First-principles data

With DFT-r2SCAN, we obtain for CuInSSe [I2_12_12_1, No. 24] a G-modulus of 25 GPa and a tensile modulus of 67 GPa.
Calculations on Co2Ir [Cm, No. 8] with r2SCAN+rVV10 yield a G-modulus of 126 GPa and a tensile modulus of 327 GPa.
With DFT-r2SCAN, we obtain for AlGaN2V4 [P-6m2, No. 187] a G-modulus of 124 GPa and a tensile modulus of 296 GPa.
Calculations on BiPd [P6_3/mmc, No. 194] with r2SCAN+rVV10 yield a G-modulus of 27 GPa and a tensile modulus of 74 GPa.
With DFT-r2SCAN, we obtain for CuIrZr4 [I422, No. 97] a G-modulus of 28 GPa and a tensile modulus of 79 GPa.
With DFT-PBEsol, we obtain for GaNi3Pr2 [R-3m, No. 166] a G-modulus of 25 GPa and a tensile modulus of 71 GPa.
With DFT-r2SCAN, we obtain for CoSiV [Pnma, No. 62] a G-modulus of 122 GPa and a tensile modulus of 302 GPa.
Calculations on As3Sc5 [Pnma, No. 62] with DFT-r2SCAN yield a G-modulus of 50 GPa and a tensile modulus of 126 GPa.
Calculations on Cu5La5Ni2 [Cmcm, No. 63] with DFT-r2SCAN yield a G-modulus of 13 GPa and a tensile modulus of 36 GPa.
With DFT-r2SCAN, we obtain for LuMn4Sc3Si4 [Pm, No. 6] a G-modulus of 71 GPa and a tensile modulus of 169 GPa.
Calculations on K2Pd3Se4 [Fddd] with DFT-r2SCAN yield a G-modulus of 9 GPa and a tensile modulus of 24 GPa.
Calculations on Al3Ca [P6_3/mmc, No. 194] with DFT-r2SCAN yield a G-modulus of 36 GPa and a tensile modulus of 92 GPa.